Computed values

Ti(CH3)Cl adsorbed on the Al-terminated Al3Ti(110) surface was studied in rev-vdW-DF2, where its d_min(Ti_ads-Ti_surf) equals 2.60 angstrom, its nearest-neighbour Ti_ads–Al_surf distance equals 2.72 angstrom, its nearest-neighbour C_ads–Al_surf distance equals 2.22 angstrom, its nearest-neighbour Cl_ads–Al_surf distance equals 2.52 angstrom, its d_Ti–C of the adsorbed species equals 2.14 angstrom and its longest intra-adsorbate C-H bond length equals 1.12 angstrom.
A Cl atom (in AlCl2; bonded to Al) of reacted AlCl3 (split into AlCl2 (on Rh) and Cl (on Rh)) on clean Rh(111) (θ = 1.01 nm⁻²) was studied in r2SCAN ΔSCF on r2SCAN+rVV10 geometries (remark: not checked against measurements; other products may be lower), where its Cl 2p3/2 binding energy shift relative to Cl bonded to Al in gas-phase AlCl3 (work function of the adsorbate-free surface added) equals -2.85 eV, its Cl 2p3/2 CLS in the initial-state approximation, relative to Cl bonded to Al in gas-phase AlCl3, after addition of the adsorbate-free slab's work function equals -0.74 eV and its final-state effect on the Cl 2p3/2 core-electron binding energy shift from Cl bonded to Al in gaseous AlCl3, with energy scales aligned by adding the adsorbate-free surface's work function equals -2.11 eV.
Within harmonic transition-state theory on rev-vdW-DF2, the Ir(CH2CHCH2) + O → Ir(CH2CHCH) + OH reaction with all species adsorbed on Ir(111) (remark: this method missed its lab check on barriers) is found to have a lg(kf/s⁻¹) at 200 °C, site-normalised, unit coverages of -1.1, a lg(kf/s⁻¹) at 300 °C, site-normalised, unit coverages of 1.2, a lg(kf/s⁻¹) at 400 °C, site-normalised, unit coverages of 2.8 and a base-10 logarithm of the per-site reverse rate constant in s⁻¹ at 300 °C and unit coverages of 6.4.
gaseous W(vinyl)F5 (name: pentafluoro(vinyl)tungsten) was studied in B2GP-PLYP-D3(BJ)//ωB97X-D3(BJ) (remark: not checked against measurements), where its vertical ionisation energy (VIE) equals 11.03 eV, its adiabatic ionization potential with rearrangement of the cation equals 9.50 eV, its E(neutral) − E(anion) with both at the neutral equilibrium geometry equals 2.41 eV, its adiabatic electron affinity equals 2.90 eV and its VDE of the anion equals 3.25 eV.